Relaxed structures from a DFT study of a recoiling Te atom in Sb2Te3; tetradymite structure, bonded to 3 Sb, 140-atom cell at 0 K, at r2SCAN+rVV10's lattice, 64° from pointing at a bonded neighbour, on a line that passes 1.8 Å from the Sb atom 4.9 Å ahead

They can include metastable forms, forms that only their symmetry keeps from distorting, and reference structures, such as a clean host or a free molecule. Many lattices were held, and may come from another functional. Learned potentials proposed many of the starting structures, and made any amorphous part.

A supercell after a recoil (56 Sb and 84 Te atoms), relaxed in r2SCAN:
140
Lattice="-10.7144 -8.6604 -10.3616 -6.4286 13.6091 -10.3616 8.5715 -12.3719 -10.3616" pbc="T T T"
Te -6.369 -6.155 -27.438
Te -4.232 -14.79 -24.438
Te -6.397 -11.064 -24.441
Te -8.575 -7.354 -24.429
Te -4.248 -7.382 -24.438
Te -6.46 -3.757 -24.369
Te -10.669 -3.612 -24.436
Te -12.706 -0.017 -24.439
Sb -10.404 -1.111 -23.003
Sb -4.262 -12.309 -22.759
Sb -6.402 -8.588 -22.739
Sb -2.096 -8.627 -22.702
Sb -4.173 -5.005 -22.672
Sb -8.573 -4.917 -22.702
Sb -6.266 -1.412 -22.713
Sb -1.898 -1.344 -22.659
Te -4.233 -17.287 -20.758
Te -2.125 -13.593 -20.816
Te -4.305 -9.819 -20.811
Te -6.445 -6.123 -20.777
Te -2.075 -6.142 -20.756
Te -4.264 -2.443 -20.759
Te -6.393 -13.509 -20.74
Te -8.536 -9.813 -20.727
Te -10.711 -6.155 -20.67
Te 0.144 -2.485 -20.679
Te -12.692 -2.405 -20.744
Te -8.542 -2.432 -20.728
Te -14.911 1.246 -20.713
Te -1.971 1.184 -20.671
Te -10.598 1.281 -20.735
Te -6.305 1.318 -20.654
Sb -0.018 -14.864 -18.921
Sb -2.174 -11.079 -18.895
Sb -4.266 -14.785 -18.78
Sb -4.253 -7.351 -18.826
Sb 0.138 -7.387 -18.77
Sb -6.419 -3.642 -18.803
Sb -12.7 0.054 -18.782
Sb -8.468 0.056 -18.78
Sb -14.92 3.722 -18.763
Sb -10.641 3.696 -18.815
Sb -6.363 3.719 -18.768
Sb -2.098 -18.539 -18.745
Sb -6.408 -11.065 -18.72
Sb -8.54 -7.36 -18.721
Sb -10.632 -3.67 -18.718
Sb -2.051 -3.682 -18.669
Sb 2.306 -3.698 -18.713
Sb 0.093 -0.02 -18.714
Sb -4.262 0.075 -18.748
Sb -2.078 3.783 -18.746
Te -0.107 -12.414 -17.288
Te -2.175 -8.603 -17.195
Te -2.11 -16.03 -17.113
Te -4.242 -12.348 -17.086
Te 2.187 -8.657 -17.067
Te -6.356 -8.587 -17.055
Te -4.246 -4.897 -17.085
Te -6.365 -1.205 -17.052
Te -12.745 2.515 -17.066
Te -8.5 2.522 -17.071
Te -4.23 2.528 -17.055
Te 0.056 2.512 -17.063
Te -10.666 6.23 -17.071
Te -8.497 -4.91 -17.025
Te 0.105 -4.929 -17.045
Te -10.61 -1.181 -17.046
Te -2.042 -1.222 -17.016
Te 2.294 -1.223 -17.021
Te -6.38 6.283 -17.019
Te 1.04 -11.856 -14.292
Te 2.349 -14.403 -14.206
Te -0.409 -9.301 -14.219
Te -8.49 -9.926 -14.064
Te -4.287 -9.858 -14.051
Te -10.655 -6.193 -14.087
Te -6.395 -6.154 -14.095
Te 2.217 -6.073 -14.059
Te -8.529 -2.436 -14.081
Te -4.244 -2.397 -14.071
Te 0.053 -2.377 -14.061
Te -10.672 1.293 -14.084
Te -6.374 1.293 -14.068
Te -2.089 1.323 -14.057
Te -2.114 -5.991 -14.041
Te -8.486 4.974 -14.048
Te -4.214 4.986 -14.048
Te -10.554 8.592 -14.004
Te -6.304 8.675 -14.041
Te 4.388 -9.824 -13.95
Sb -6.328 -11.146 -12.359
Sb -2.089 -10.791 -12.39
Sb -8.501 -7.45 -12.391
Sb -4.288 -7.292 -12.361
Sb -10.651 -3.691 -12.388
Sb -2.107 -3.559 -12.373
Sb -8.54 0.04 -12.393
Sb -4.241 0.072 -12.369
Sb -4.128 7.445 -12.367
Sb 6.558 -11.104 -12.341
Sb 4.398 -7.311 -12.32
Sb 0.06 -7.123 -12.34
Sb -6.388 -3.666 -12.346
Sb 2.199 -3.601 -12.33
Sb 0.037 0.077 -12.344
Sb -6.352 3.745 -12.344
Sb -2.063 3.789 -12.347
Sb -8.404 7.395 -12.349
Sb -6.299 11.126 -12.315
Sb 2.446 -10.94 -12.019
Te -2.081 -8.625 -10.451
Te -8.527 -4.98 -10.459
Te -10.624 -8.651 -10.369
Te -6.354 -8.68 -10.45
Te -4.233 -4.916 -10.412
Te -6.388 -1.214 -10.423
Te -8.543 2.515 -10.403
Te 2.18 -8.441 -10.305
Te 0.049 -4.805 -10.333
Te -2.106 -1.144 -10.34
Te -4.231 2.505 -10.347
Te -6.305 6.197 -10.332
Sb -6.369 -6.189 -8.483
Sb -4.062 5.075 -8.521
Sb 2.146 -6.069 -8.357
Sb -4.283 -2.374 -8.428
Sb 0.038 -2.355 -8.374
Sb -6.389 1.336 -8.413
Sb -2.109 1.309 -8.358
Sb -2.098 -6.079 -8.276
Te -6.423 -3.761 -6.857
Te 4.328 -7.369 -6.703
Te -2.113 -3.639 -6.675
Te 2.194 -3.582 -6.654
Te -4.315 0.017 -6.67
Te -2.081 3.758 -6.662
Te -4.143 7.451 -6.693
Te 0.039 0.059 -6.638
Te -2.046 -1.249 -3.667
